First-principles data

At the r2SCAN ΔSCF on r2SCAN+rVV10 geometries level, a Cl atom (in Cl3Zr; bonded to Zr; one of 3 alike) of reacted ZrCl4 (split into Cl3FZr (with F from the slab, on F) and Cl (on Si)) on Si(100)-(2×1):F with F–Si–Si–F dimers (θ = 0.85 nm⁻²) (remark: its lab check passed, but had no case like this; other products may be lower) shows a core-level Cl 2p3/2 binding energy (from the vacuum level of the adsorbate-free surface, calibrated to one measured line) of 204.66 eV. At the RPBE ΔSCF on r2SCAN+rVV10 geometries level, a Cl atom (bonded to 3 Ru of the surface; one of 4 alike) of reacted SnCl4 (split into Sn (on Ru) and 4 × Cl (on Ru)) on clean Ru(0001) surface (θ = 0.99 nm⁻²) (remark: its lab check passed, but had no case like this; other products may be lower) shows a core-level Cl 2p3/2 binding energy (from the Fermi level, calibrated to one measured line) of 198.87 eV. At the r2SCAN ΔSCF on r2SCAN+rVV10 geometries level, a Cl atom (in Cl3H3MoN2; bonded to Mo; accepting 2 H bonds from O) of the adsorbed product of the step O-MoCl4* + N2H4 → O-MoCl3(NHNH2)* + HCl (earlier: MoCl5 binds at O-H and loses Cl as HCl) on α-cristobalite SiO2(101) with 4.9 single silanols per nm² (coverage 0.61 per nm²) (remark: its lab check passed, but had no case like this; the product may have lower forms) shows a core-level Cl 2p3/2 binding energy (from the vacuum level of the adsorbate-free surface, calibrated to one measured line) of 204.06 eV. According to PBEsol ΔSCF on r2SCAN+rVV10 geometries, a Cl atom (bonded to Ti, and to Al of the surface; Cl-Ti 2.66 Å, Cl-surface Al 2.21 Å; one of 2 alike) of intact adsorbed TiCl4 on clean (0001)-oriented α-Al2O3 surface (θ = 0.73 nm⁻²) (remark: its lab check passed, but had no case like this; partly dissociated, with a bond stretched by over 18%) has a core-level Cl 2p3/2 binding energy (from the vacuum level of the adsorbate-free surface, calibrated to one measured line) of 204.20 eV.